Calculated properties

monoclinic HfO2 (P21/c), interstitial N, net spin 1 μB at charge -2 and 0 μB at charge -3
functional: DD-r2SCAN
remark: one charge is never the lowest (negative U); the same atoms are lower as another defect; the carrier changes its orbital on the way; such barriers missed their lab check, and real ones can be far lower
classical electron capture barrier at charge -2 from the configuration coordinate diagram: 0.36 eV
Marcus-theory energy barrier to electron capture, initial charge -2: 0.16 eV